r²SCAN+U run on barium iron tantalum oxide Ba2FeTaO6 in Fm-3m finished: bulk modulus = 168 GPa
r2SCAN meta-GGA run on CoZn13 in C2/m finished: permittivity at 633 nm (ε1) = -2.5, permittivity at 633 nm (ε2) = 45
r2SCAN meta-GGA run on intermetallic BaPdSn2 in R-3m finished: nearest neighbours (Pd–Sn) = 2.78 Å, nearest neighbours (Ba–Sn) = 3.52 Å
r2SCAN meta-GGA run on niobium chromium boride NbCrB2 in Amm2 finished: volume = 9.9 Å³/atom
r2SCAN meta-GGA run on HfPd6Te in P4/mmm finished: nearest neighbours (Hf–Pd) = 2.78 Å, nearest neighbours (Pd–Pd) = 2.78 Å, nearest neighbours (Pd–Te) = 2.83 Å
r²SCAN+U run on magnesium nickel titanium oxide Mg30NiTiO32 in P4/mmm finished: mean electron mass = 15.00 m_e
r2SCAN meta-GGA run on strontium magnesium zinc germanide Sr2MgZn3Ge4 in P-4m2 finished: quadrupole coupling size (Mg) = 3.70 MHz, highest NQR line (Mg) = 1.11 MHz
r2SCAN meta-GGA run on lanthanum copper indium selenide La2CuInSe5 in Pnma finished: shear modulus = 30.6 GPa, Young's modulus = 79.9 GPa, Poisson ratio = 0.31, density = 6.40 g/cm³, hydrostatic bulk modulus = 68.1 GPa, universal anisotropy index = 0.14
r²SCAN+rVV10 run on cesium silver calcium chloride Cs3AgCa2Cl9 in P-3m1 finished: field gradient Vzz (Ag) = 0.28 ×10²¹ V/m², field gradient's asymmetry (Ag) = 0.00, field gradient Vzz (Ca) = -0.35 ×10²¹ V/m², field gradient's asymmetry (Ca) = 0.00, quadrupole coupling size (Ca) = 0.347 MHz, highest NQR line (Ca) = 0.074 MHz
r2SCAN meta-GGA run on zirconium nickel bismuth antimonide Zr3Ni4Bi2Sb2 in I-42m finished: volume = 20.8 Å³/atom
r2SCAN meta-GGA run on intermetallic Y3Sc3In2 in Pmmm finished: shear modulus = 34.5 GPa, Young's modulus = 85.7 GPa, Poisson ratio = 0.24, density = 5.02 g/cm³, hydrostatic bulk modulus = 54.9 GPa, universal anisotropy index = 0.19
r2SCAN meta-GGA run on lanthanum palladium silicide La2Pd6Si in R-3m finished: permittivity at 633 nm (ε1) = 5.0, permittivity at 633 nm (ε2) = 16
r2SCAN meta-GGA run on intermetallic Ti4NiRu in P4/mmm finished: quadrupole coupling size (Ru) = 8.81 MHz, highest NQR line (Ru) = 2.64 MHz
r2SCAN meta-GGA run on intermetallic Ni11In5 in P2/m finished: mean Bader charge (Ni) = -0.21 e, mean Bader charge (In) = 0.46 e
r²SCAN+U run on BiNiTaO6 in P42nm finished: hole mass (in the ab plane) = 8.5 m_e, hole mass (along c) = 6.5 m_e
r²SCAN shifted to the HSE06 gap run on indium hafnium iridium oxide InHfIrO6 in P4_2nm finished: refractive index at 589 nm (across c) = 3.02, refractive index at 589 nm (along c) = 2.65